formula; case; method; remark; average Bader charge of the cations in cation plane 1 [e]; average Bader charge of the cations in cation plane 2 [e]; average Bader charge of the cations in cation plane 3 [e]; average Bader charge of the cations in cation plane 4 [e]; average Bader charge of the cations in cation plane 5 [e]; average Bader charge of the cations in cation plane 6 [e]
ferroelectric Pca2_1 ZrO2(001) film sandwiched between Ti-terminated TiN(111) electrodes under short-circuit conditions; film of 10 cation layers, rocksalt TiN strained to the film lattice, monodomain with sharp interfaces, P relative to cubic fluorite, layers numbered from one interface to the other in the direction of P; r2SCAN+rVV10; not checked against measurements; 2.21; 2.67; 2.68; 2.68; 2.68; 2.68
Ir(111)/Pca2_1-Hf0.5Zr0.5O2(111)/Ir(111) junction in short circuit; 6 cation planes thick, ordered alloy, fcc Ir strained to fit the film, abrupt single-domain model, polarization counted from cubic fluorite, with 1/2 O removed and 1/2 F added for each outermost cation at its top interface, polarized away from the top interface, planes counted from the interface that the polarization points away from; r2SCAN+rVV10; not checked against measurements; 2.59; 2.67; 2.67; 2.67; 2.67; 2.55